Computed values

At the r²SCAN level, BiFeSe (P21/c, No. 14) shows a ΔHf of -0.1 eV atom⁻¹.

According to r²SCAN, Au4SiSb (P-1) has a ΔHf of 0.0 eV atom⁻¹.

At the r²SCAN level, Y2RuPdC (P4/mmm, No. 123) shows a ΔHf of -0.6 eV atom⁻¹.

According to r²SCAN, VPd4Ag (Pmmm) has a ΔHf of -0.2 eV atom⁻¹.

According to r²SCAN, La3RuGa3Ge2 (P-62m, No. 189) has a ΔHf of -0.8 eV atom⁻¹.

At the r²SCAN level, ThNi2H2 (P6/mmm, No. 191) shows a ΔHf of -0.4 eV atom⁻¹.

According to r2SCAN+U+rVV10, SnVCl6 (P-31c, No. 163) has a ΔHf of -1.3 eV atom⁻¹.

According to r²SCAN, ScTaIr2 (P4/mmm) has a ΔHf of -0.8 eV atom⁻¹.